Formula & Space group & Theory & Shear modulus μ [GPa] & Young modulus [GPa] \\
\hline
HoCoSn & Pnma & DFT-r2SCAN & 51 & 127 \\
V$_3$Re$_4$N$_5$ & P-6m2 & DFT-r2SCAN & 248 & 613 \\
La3Mg3Ni2Ga & P-62m & DFT-PBEsol & 27 & 69 \\
Cr$_8$PaTiSn$_7$As$_7$O$_{48}$ & C2 & r2SCAN+U & 114 & 291 \\
CuNiAsO$_4$ & P-1 & r2SCAN+U & 39 & 96 \\
Ba$_2$ZnAuScO$_3$ & P4/nmm & DFT-r2SCAN & 33 & 87 \\
GdAlTi15Ge15O48 & R3 & r2SCAN+U+rVV10 & 31 & 78 \\
ordered Zr$_{0.8}$Ti$_{0.2}$C & R-3m & DFT-r2SCAN & 171 & 412 \\
AlTaCl$_8$ & C2/m & r2SCAN+rVV10 & 5 & 14 \\
Al$_3$PS$_3$ & Pmn2$_1$ & r2SCAN+rVV10 & 29 & 72 \\
Ca$_2$Al$_2$Ge$_2$Te & R-3m & DFT-r2SCAN & 41 & 99 \\
Mg$_{13}$TeS$_{12}$ & C2/m & DFT-r2SCAN & 51 & 124 \\